Computed values

crystal  symmetry  case  theory  result
chalcopyrite GaCuTe$_2$  -  temperature: 300, bands: hse06, carriers: electrons, doping: 19  perturbation theory (r2SCAN)  high-frequency dielectric constant ε$_∞$ used in the AMSET calculation 11.5
triclinic Mn$_3$Fe$_3$P$_4$O$_{16}$ (10-1) surface  P-1, #2  -  r2SCAN  specific surface energy 0.72 J/m^2